Computed values

* an adlayer of chd on Al/Ru-terminated RuAl(110), 1.77 nm² cell, chd: 1,3-cyclohexadiene: r2SCAN+rVV10//rev-vdW-DF2 (remark: not checked against measurements; lies above a mixture of thinner and denser layers in rev-vdW-DF2; the slab's lower magnetic state isn't used) E_ads per adsorbate at 2.8 nm⁻² (average, negative = bound) -1.95 eV
* CH2CHCHCH2(ads) on Rh(100), 1.16 nm² cell: rev-vdW-DF2 (remark: at best metastable in rev-vdW-DF2; a forced packing, past saturation) E_ads per adsorbate at 4.3 nm⁻² (average, negative = bound) -1.54 eV
* an adlayer of cod on Al/Cu-terminated θ-CuAl2(101), 1.88 nm² cell, cod: 1,5-cyclooctadiene: rev-vdW-DF2 (remark: not checked against measurements) E_ads per adsorbate at 0.5 nm⁻² (average, negative = bound) -0.53 eV, E_ads per adsorbate at 1.6 nm⁻² (average, negative = bound) -0.70 eV, E_ads per adsorbate at 2.1 nm⁻² (average, negative = bound) -0.72 eV, E_ads per adsorbate at 3.2 nm⁻² (average, negative = bound) -0.62 eV